[HSE06] hexagonal LaO3Y (P-6m2), -0.8% biaxial strain parallel to (0001): computed lowest direct bandgap = 3.522 eV, harmonic average of the effective mass of holes over crystal directions = 1.536 m_e, strain energy = 2.041 meV atom⁻¹, mean in-plane stress σ_∥ (positive = tensile) = -1.777 GPa
[HSE06+D3] trigonal At2Ca (P-3m1): computed lowest direct bandgap = 3.910 eV, harmonic average of the effective mass of holes over crystal directions = 0.626 m_e
[rev-vdW-DF2] monoclinic SeSn2Te (Cm), ε_[100] = +0.5%, uniaxial: computed lowest direct bandgap = 0.647 eV
[GLLB-SC] KRbCd2Ir2Cl12 (C2), +2% uniaxial strain along [100], other dimensions held: computed lowest direct bandgap = 3.834 eV